Simulation summary

We ran r²SCAN on BiBr6CsPb (space group P312, No. 149) and found that its volume is 44.9 Å³ per atom.
When Al3As4In3P2 (space group P3m1, No. 156) is calculated with PBEsol, the bulk modulus is 67 GPa.
When O5SSeTl2 (space group P1, No. 1) (cell parameters taken from Cs2SeSO5) is calculated with HSE06, the calculated band gap is 4.52 eV.
When magnesium scandium selenide (space group I-42m, No. 121) is calculated with PBEsol, the static permittivity is 8.7.
When AsGaInP (space group P3m1, No. 156) is calculated with HSE06, the calculated band gap is 0.82 eV.
We ran r2SCAN+D3(BJ) on Pt2S6SeSn2Te (space group Cm, No. 8) and found that its hole mass (harmonic mean over directions) is 0.672 m_e, its highest zone-centre vibration of the computed cell is 336.4 cm⁻¹ and its energy of mixing from SnPtS3Se and SnPtS3Te in the Pm structure is 1.347 meV/atom.
We ran rev-vdW-DF2 on Ba4Si2Se3S5 (space group P1) (remark: doubtful: it includes the strain energy of another functional's geometry) and found that its energy of mixing from Ba2SiSe4 and Ba2SiS4 in the P21/m structure is 17.79 meV/atom.
When Al2CoCu (space group Imm2, No. 44) is calculated with HSEsol, the lowest optical phonon at the zone centre (negative if imaginary) is 159.5 cm⁻¹.